tetragonal Ba2MnFeO6 (space group P4/mmm, #123) was studied in DFT (r2SCAN) (remark: doubtful: it includes the strain energy of another functional's geometry), where its formation energy from the elements equals -2.32 eV atom⁻¹.